First-principles data

a stack of SiO2 on diamond(111) (interface 1) was studied in HISS (remark: one small model of the interface; the same calculation in HSE06 missed its lab check), where its valence band offset (VBM of diamond less that of amorphous SiO2) equals 3.89 eV and its conduction band offset (CBM of amorphous SiO2 less that of diamond) equals -1.36 eV.

the reaction Ta((CH3)3CN)(N(CH3)2)(NH)* → Ta((CH3)3CN)(N(CH3)2)* + NH* on N-terminated ε-TaN(10-11) was studied in optB88-vdW//rev-vdW-DF2 (remark: the same calculation in rev-vdW-DF2 missed its lab check), where its reaction barrier measured from the adsorbed reactant equals 1.03 eV.

the gas-phase oxygen transfer MoO2Br2 + CO → MoOBr2 + CO2 was studied in ωB97M-V//ωB97X-D3(BJ) (remark: this method missed its lab check on transition metals' reaction enthalpies), where its H(products) − H(reactants) at 298 K equals 23.4 kJ mol⁻¹, its ΔG_r at 1 bar and 100 °C equals 18.0 kJ mol⁻¹, its ΔG_r at 1 bar and 200 °C equals 17.0 kJ mol⁻¹, its ΔG_r at 1 bar and 300 °C equals 16.1 kJ mol⁻¹ and its ΔG_r at 1 bar and 400 °C equals 15.4 kJ mol⁻¹.

gaseous HfCl4(CO) (name: carbonyltetrachlorohafnium) was studied in PBE0-D3(BJ)//ωB97X-D3(BJ) (remark: not checked against measurements), where its vertical IP equals 11.14 eV, its adiabatic ionization energy equals 10.43 eV, its vertical electron affinity equals 1.04 eV, its electron affinity E(optimized neutral) − E(optimized anion) equals 2.04 eV and its anion vertical electron detachment energy (VEDE) equals 2.96 eV.

the gas-phase dissociation MoFCl5⁻ → MoCl5 + F⁻ was studied in ωB97M-V//ωB97X-D3(BJ) (remark: not checked against measurements; far from the other functionals), where its dissociation energy at 0 K equals 4.33 eV.

Within rev-vdW-DF2, the transfer of one hydrogen atom from a ligand of adsorbed Ru(acac)3 onto the Ru(10-11) surface to leave adsorbed Ru(CH3C(O)CHC(CH2)O)(acac)2 (acac: acetylacetonate) (remark: this method puts whole depositions too far uphill; close to its periodic image, so may depend on the cell's size) is found to have a Δ_rE for separately adsorbed species of -0.68 eV.

Within r2SCAN, an In atom (bonded to 6 O; 3.98 Å from the defect) at interstitial H (charge -1; as a hydroxyl; nearest metals Ga at 2.4 Å, In at 2.6 Å, Zn at 2.7 Å, In at 2.7 Å and In at 2.9 Å) in amorphous In-Ga-Zn oxide (In:Ga:Zn = 3:1:2) (remark: not checked against measurements; a learned potential made the glass; metals trap two of the electrons, and in HSE06 such forms are almost never as stable as charge +1; includes a lasting rearrangement of the glass; without the cell's charged background, about 0.2 eV higher per unit of positive charge; with the core hole its sign may differ) is found to have an initial-state In 1s core-level shift (CLS) from the mean In binding energy in the defect-free film of -0.37 eV and an In 1s BE shift (initial state only, same atom, defective minus pristine) of 0.02 eV.

Within r2SCAN+rVV10, an α-In2Se3-type monolayer of Ga2Se3 (at +2% biaxial strain, uniform polarization reversal at fixed lattice, starting with the fourfold metal below and sixfold above, s is the path length over all atoms) (remark: not checked against measurements) is found to have a voltage of the top-side vacuum with respect to the bottom-side vacuum at a path length s of 0.29 Å of -1.19 V, a voltage of the top-side vacuum with respect to the bottom-side vacuum at a path length s of 0.58 Å of -1.08 V, a voltage of the top-side vacuum with respect to the bottom-side vacuum at a path length s of 0.88 Å of -0.91 V, a voltage of the top-side vacuum with respect to the bottom-side vacuum at a path length s of 1.13 Å of -0.73 V, a voltage of the top-side vacuum with respect to the bottom-side vacuum at a path length s of 1.48 Å of -0.50 V and a voltage of the top-side vacuum with respect to the bottom-side vacuum at a path length s of 1.74 Å of -0.35 V.

Within PBE0-D3(BJ)//ωB97X-D3(BJ), the gas-phase ion-pair formation e⁻ + SiMe(SiH3) → SiMe⁺ + SiH3⁻ + e⁻ (remark: not checked against measurements) is found to have a thermochemical reaction threshold ΔE(0 K) of 8.30 eV.

Na on As's site in As2Se3 [C2/m] (on the 4i site with 3 Se neighbours at a mean 2.47 Å) was studied in DD-RSH-CAM (remark: a further charge may be stable; this method missed its lab check), where its upper limit of the stable charge-state range equals 0.00 e and its lowest stable charge state q equals -2 e.

Within r2SCAN, an In atom (neighbours O at 2.12, 2.17, 2.18, 2.19 and 2.20 Å; nearest metal Zn at 2.87 Å; 2.19 Å from the defect) at an O vacancy (charge +1; the missing O was bonded to 3 In and 2 Zn; nearest metals Zn at 1.8 Å, In at 2.2 Å, In at 2.4 Å, Zn at 2.5 Å and In at 2.7 Å) in indium zinc oxide (amorphous, 1 In per 2 Zn) (remark: a learned potential made the glass; it may ionize in a larger cell; this form is never the stable one in HSE06) is found to have a spin-up minus spin-down s-electron count in the atomic PAW sphere of 0.034 electrons, an α minus β p-electron population in the atom's PAW sphere of 0.033 electrons and a n_d↑ − n_d↓ in the atom's PAW sphere of 0.010 electrons.

the gas-phase ligand exchange SiF4 + BH3 → SiHF3 + BH2F was studied in ωB97M-V//ωB97X-D3(BJ) (remark: not checked against measurements), where its ΔH‡ (298 K, singlet path, vs. separated reactants) equals 57.8 kJ mol⁻¹.